Calculated properties

| crystal | symmetry | case | theory | remark | average electron effective mass [m0] |
|---|---|---|---|---|---|
| tetragonal BaSr$_{3}$F$_{4}$I$_{4}$ | I4mm, tetragonal | - | GGA-PBE | - | 0.35 |
| CdHgZnS3 | Cm | - | GGA-PBE | - | 0.08 |
| InGaAl2O6 | No. 8 | - | PW91 | - | 0.28 |
| rhombohedral NaAgTiWO$_{6}$ | R3, rhombohedral | - | LDA+U | - | 0.47 |
| PbPTe3 | R-3 | - | r²SCAN+rVV10 | - | 0.40 |
| monoclinic ordered In$_{0.25}$Ga$_{0.75}$N | Cm, monoclinic | - | GGA-PBEsol | - | 0.12 |
| orthorhombic SnGeSi$_{6}$O$_{16}$ | Fmmm, orthorhombic | - | r²SCAN | - | 0.38 |
| monoclinic Al$_{6}$PSb$_{3}$As$_{2}$ | Pm, monoclinic | - | mBJ | - | 0.24 |
| rhombohedral Ga$_{3}$Bi$_{3}$Al$_{2}$O$_{12}$ | R3, rhombohedral | - | r²SCAN | - | 1.66 |
| monoclinic InGa$_{2}$Al$_{3}$P$_{6}$ | Cm, monoclinic | - | rev-vdW-DF2 | doubtful | 0.36 |
| orthorhombic Si$_{2}$GeO$_{6}$ | C222, orthorhombic | - | r²SCAN | - | 0.54 |
| rhombohedral InSe | R3m, rhombohedral | 2D sheet, N = 2 layers | LDA | - | 0.14 |
| Zr$_{4}$N$_{4}$Cl$_{3}$Br | - | 2D sheet | GGA-PBEsol | - | 0.32 |
| NaLiTaNbO6 | R3 | - | GGA-PBE | - | 1.21 |
| monoclinic ordered Hf$_{0.5}$Zr$_{0.5}$S$_{2}$ | P2$_{1}$/m, monoclinic | 2D sheet, N = 2 layers | vdW-DF | doubtful | 0.50 |
| monoclinic AsPTe$_{3}$ | C2/m, monoclinic | - | r²SCAN | - | 0.13 |